| compound | symmetry | case | functional | remark | electron band mass [m_e] | experimental value |
|---|---|---|---|---|---|---|
| Cu3BrI2 | Cc | - | GFN1-xTB (tight binding) | - | 0.21 | - |
| Mg2ZnO3 | Immm, no. 71 | +4.5% equibiaxial strain in (001) | PBEsol | - | 0.27 | - |
| CdHgPb3Se5 | Imm2 | - | r²SCAN | doubtful | 0.52 | - |
| cubic CsPbBr3 | - | applied [001]–[110] shear of +2.25% | PBE | - | 0.23 | - |
| HfZr2O6 | C2, no. 5 | - | PBE | - | 0.64 | - |
| Li2HfWO6 | R3 | - | PBE | doubtful | 1.26 | - |
| Al3PAs2 | Imm2 | on the lattice of Ga3PAs2 | PBE | doubtful | 0.33 | - |
| In5AlP6 | P-4m2, no. 115 | - | PBEsol | - | 0.08 | - |
| ZnSnPAs | I212121, no. 24 | biaxially strained by -3% in the (001) plane, cell otherwise fixed | PBE | - | 0.04 | - |
| InGa3Al2N6 | Cm, no. 8 | +1.5% equibiaxial strain in (010) | PBEsol | - | 0.18 | - |
| HfWO5 | Pmn21, no. 31 | - | PBE | - | 0.74 | - |
| SnPTe3 | P21/c, no. 14 | - | r²SCAN | - | 0.35 | - |
| GeSiC2 | P-6m2, no. 187 | under uniaxial strain of -1% in the [0001] direction | vdW-DF-cx | - | 0.37 | - |
| K2TaNbO6 | P4/mmm | - | PBE | doubtful | 0.39 | - |
| K2CaH2Br2 | P4/mmm, no. 123 | - | r2SCAN+D3(BJ) | - | 0.82 | - |
| Cu2InScO4 | P-3m1 | - | LDA | - | 0.49 | - |
| scheelite-type AgReO4 | - | +2.4% equibiaxial strain in (100) | r²SCAN | - | 1.13 | - |
| γ-CuI | F-43m, no. 216 | -1% equibiaxial strain in (111) | GFN1-xTB (tight binding) | - | 0.16 | unstrained CuI (F-43m): electron mass 0.33 m_e |
| Na2TaAsO6 | R-3, no. 148 | - | PBE | - | 0.44 | - |
| BaSrZr2O6 | Pmm2 | -0.75% biaxial strain in the (001) plane | LAK | - | 0.55 | - |
| Zn2SiO4 | I-42d | +1.5% biaxial strain in the (001) plane, other dimensions held | r²SCAN | - | 0.35 | - |
| In4ClI3 | P3m1, no. 156 | - | PBE+D3(BJ) | doubtful: the gap is so narrow that the bands may be inverted | 0.55 | - |
| Cd4SSe2Te | P3m1, no. 156 | - | GLLB-SC | - | 0.10 | - |
| CdMg3S3Se | P3m1, no. 156 | - | GLLB-SC | - | 0.28 | - |